Computed values

1. graphite(0001), one impact of a neutral 30 eV Ar atom, incident along the normal, aimed at a point 0.1 Å from the middle of the widest gap between the top atoms, on a line that passes 1.32 Å from C at the top and 1.36 Å from C at the top, slab at 0 K: PBEsol molecular dynamics (remark: not checked against measurements; one trajectory, not a mean) greatest depth of the Ar (below the host's highest atom, negative above it) -0.71 Å, greatest recoil energy of any of the slab's atoms 2.52 eV
2. F-terminated Si(100)-(2×1) (one F per dimer atom), one impact of a neutral 50 eV Ar atom, incident along the normal, on a line that passes 1.31 Å from Si 2.5 Å below the top and 0.63 Å from Si 3.9 Å below the top, slab at 0 K: r2SCAN molecular dynamics (remark: one trajectory, not a mean) greatest depth of the Ar (below the host's highest atom, negative above it) 4.61 Å, closest approach of the projectile to any F atom 2.14 Å, closest approach of the projectile to any Si atom 1.44 Å, greatest recoil energy of any of the slab's Si atoms 26.30 eV, greatest recoil energy of any of the slab's F atoms 0.48 eV